Computed values

optB88-vdW gives the (101) surface of PtTe in P42/mmc (3.4 Å film) (remark: doubtful) a density of states within about 0.2 eV of the Fermi level of 0.835 states/eV per atom.